A top Zr atom (originally bonded to 6 O) carrying 4 tfac (the surface has 4 H on its O atoms; tfac = trifluoroacetylacetonate) on ZrO2(-111) (monoclinic phase, bare surface) (1.33 nm² cell) was studied in r2SCAN+rVV10 (remark: a state may be metastable; crowded by its periodic images), where its outward movement of the Zr atom equals 2.30 angstrom.